DFT results

[r2SCAN+rVV10] CdSbAs(130) slab (C2): specific surface energy = 0.57 J m⁻²
[r2SCAN] MgBeTe2(102) slab (I-42d): specific surface energy = 0.37 J m⁻²
[r2SCAN+rVV10] Li3BO3 (P21/c), (11-1) surface: specific surface energy = 0.77 J m⁻²
[r2SCAN+rVV10] LiSnSe2 (Cm), (021) surface: specific surface energy = 0.46 J m⁻²
[r2SCAN] ZnAl2GeN4(210) slab (Pmn21): specific surface energy = 2.14 J m⁻²
[r2SCAN] Ni2TiAl (Fm-3m), (331) surface, no spin: specific surface energy = 2.21 J m⁻²
[r2SCAN] Er3Co2Ga4(12-30) slab (P-6): specific surface energy = 1.51 J m⁻²
[r2SCAN+rVV10] AgCuZnGeTe4(211) slab (I-4): specific surface energy = 0.47 J m⁻²